Computed values

Calculations on Ti2Mn4Al3 (11-20) [No. 164] with r2SCAN meta-GGA yield a specific surface energy of 1.69 J m-2. With r2SCAN meta-GGA, we obtain for orthorhombic GdTiO3 (121) a specific surface energy of 1.36 J m-2. With r2SCAN+rVV10, we obtain for the (120) surface of Cu2HgSiS4 [Pmn21] a specific surface energy of 0.41 J m-2. With RPBE, we obtain for CdBiSb (10-2) [No. 1] a specific surface energy of 0.15 J m-2. Calculations on Zr3RuO (011) [No. 63] with r2SCAN meta-GGA yield a specific surface energy of 1.92 J m-2. With r2SCAN meta-GGA, we obtain for Ag5Al4 (-121) [No. 2] a specific surface energy of 0.91 J m-2. Calculations on Sc4SbS3 (20-21) [No. 194] with r2SCAN meta-GGA yield a specific surface energy of 0.99 J m-2. Calculations on the (100) surface of Sr3La(CN2)2F5 [P1] with r2SCAN+rVV10 yield a specific surface energy of 0.53 J m-2. With r2SCAN+rVV10, we obtain for GeSb4S7 (10-13) [No. 164] a specific surface energy of 0.27 J m-2. Calculations on La5Sb3 (0001) [No. 193] with r2SCAN+rVV10 yield a specific surface energy of 0.91 J m-2. Calculations on Cd2GaBi5 (11-1) [No. 8] with DFT (PBEsol) yield a specific surface energy of 0.42 J m-2. Calculations on the (110) surface of La2MgAl7 [P-4m2] with r2SCAN meta-GGA yield a specific surface energy of 0.91 J m-2.